PBEsol ΔSCF on r2SCAN+rVV10 geometries gives an N atom (in H6NSi3; bonded to 3 Si) of reacted trisilylamine (split into H6NSi3 (on Mo and O) and 3 × H (on Mo)) on 0.5 ML O(3-fold hollow)/Mo(110)-(2×1) (adsorbed at a surface density of 0.89 × 10¹⁴ per cm²) (remark: not checked against measurements; other products may be lower) a core-level N 1s binding-energy shift (relative to N bonded to 3 Si in gaseous SiH3(NSi2H6), after adding the adsorbate-free surface's work function) of -1.08 eV.
PBEsol ΔSCF on HSE06 geometries gives an N atom (bonded to 3 Si at 1.75 to 1.79 Å; 2.9 Å from the defect's centre; 2.9 Å into the amorphous Si3N4 from the interface) at interstitial H (charge +1; 1.5 Å into the amorphous Si3N4 from the interface) in a stack of Si3N4-covered Si(001) (remark: atoms' shifts narrowly missed their lab check; one small model of the interface) a core-level N 1s binding-energy shift (relative to the mean line inside the amorphous Si3N4 without the defect) of 0.75 eV, an initial-state part of the N 1s shift (relative to the mean line inside the amorphous Si3N4 without the defect) of 0.87 eV and a final-state (screening) part of the N 1s shift (relative to the mean line inside the amorphous Si3N4 without the defect) of -0.12 eV.
PBEsol ΔSCF on r2SCAN+rVV10 geometries gives an N atom (in C6H19AlN3; bonded to 2 C and Al; accepting an H bond from O) of reacted Al(NMe2)3 (turned into C6H19AlN3 (with H from the slab, on O)) on α-cristobalite SiO2(101) slab with single (Q3) silanols at a coverage of 4.9 nm⁻² (adsorbed at a surface density of 0.61 × 10¹⁴ per cm²) (remark: not checked against measurements; other products may be lower) a core-level N 1s binding-energy shift (relative to N bonded to 2 C and Al in gaseous Al(NMe2)3) of 0.42 eV.
r2SCAN ΔSCF predicts that a Ge substitutional on N (GeN) in hexagonal gallium nitride (charge -1, atom: N with 4 Ga at 1.91 to 1.97 Å, 3.3 Å from the defect) (remark: such values missed their lab check) has a core-level N 1s binding-energy shift (relative to the perfect crystal) of -0.58 eV, an initial-state part of the N 1s shift (relative to the perfect crystal) of -0.53 eV and a final-state (screening) part of the N 1s shift (relative to the perfect crystal) of -0.05 eV.